At the HISS level, a Pb_Sn center in Ca₅Sn₂Sb (Fmmm) (1 in 8) shows an electronic DOS in a window of about ±0.4 eV centered on the Fermi energy of 0.239 states/eV per atom.

At the GGA-PBEsol level, Hf₃Se (Cmcm) shows an electronic DOS in a window of about ±0.4 eV centered on the Fermi energy of 0.634 states/eV per atom.

At the TM level, a neutral Hf_Rh center (8-fold site) in Hf₃Rh₄In (R3̄m) (32-atom cell) shows an electronic DOS in a window of about ±0.4 eV centered on the Fermi energy of 0.732 states/eV per atom.

At the r²SCAN level, BaGaSbF (P4/nmm) shows an electronic DOS in a window of about ±0.4 eV centered on the Fermi energy of 0.172 states/eV per atom.

At the SCAN level, an As_Ge center (site 2 of 2) in Si₂CGe (Cmm2) (25% As) shows an electronic DOS in a window of about ±0.4 eV centered on the Fermi energy of 0.129 states/eV per atom.

At the GGA-PBEsol level, Se substituting for N in Hf5BN4 (I4/m) (1 in 12) shows an electronic DOS in a window of about ±0.4 eV centered on the Fermi energy of 0.269 states/eV per atom.

According to optPBE-vdW, an Au_Ru center in ScHfRuNi (F4̄3m) (1 in 8) has an electronic DOS in a window of about ±0.4 eV centered on the Fermi energy of 0.712 states/eV per atom.

According to HISS, a La_Ca center in CaPd₄P₂ (P4₂/mnm) (25% La) has an electronic DOS in a window of about ±0.4 eV centered on the Fermi energy of 0.303 states/eV per atom.